First-principles data

MoS2Se2W (P-6m2, No. 187), -1.5% equibiaxial strain in (0001)
functional: PBE+D3(BJ)
strain normal to the (0001) plane: 0.540 %

TaSiC2 (P3m1), -1% biaxial strain in the (0001) plane
functional: DFT-PBEsol
strain normal to the (0001) plane: 0.644 %

GeSi3 (R3m, No. 160), -1.5% equibiaxial strain in (0001)
functional: DFT-PBEsol
strain normal to the (0001) plane: 0.667 %

AlN6Sc3Y2 (P3m1, No. 156), +0.5% equibiaxial strain in (0001)
functional: DFT (LDA)
strain normal to the (0001) plane: -0.249 %

wurtzite AsIn, +1% equibiaxial strain in (0001)
functional: DFT-PBEsol
strain normal to the (0001) plane: -0.559 %

Mg2TiGeO6 (R3), -0.8% biaxial strain in the (0001) plane
functional: DFT-PBE
strain normal to the (0001) plane: 0.501 %

S5SeSn3 (P3m1, No. 156), -0.75% equibiaxial strain in (0001)
functional: PBE+D3(BJ)
strain normal to the (0001) plane: 0.688 %

Al2GaN4Sc (P3m1, No. 156), +1.5% equibiaxial strain in (0001)
functional: DFT-PBEsol
strain normal to the (0001) plane: -1.151 %

Ga3AlAs2Sb2 (R3m), +0.75% biaxial strain in the (0001) plane
functional: DFT-PBE
strain normal to the (0001) plane: -0.377 %

Bi2Sb2Se3Te3 (R3m), -1% biaxial strain in the (0001) plane
functional: PBE+D3(BJ)
strain normal to the (0001) plane: 1.103 %

Al2AsSb (R3m), +0.8% biaxial strain in the (0001) plane
functional: DFT-PBE
strain normal to the (0001) plane: -0.393 %

Al2Ge2Te5 (P-3m1, No. 164), -2.4% equibiaxial strain in (0001)
functional: rev-vdW-DF2
strain normal to the (0001) plane: 1.882 %